Formula	Symmetry	Theory	Remark	LaCoC2–LaCoB2 mixing energy (Cc endmembers as reference) [meV per atom]
La2Co2B3C	#1	HSE06	doubtful: it includes the strain energy of another functional's geometry	15.16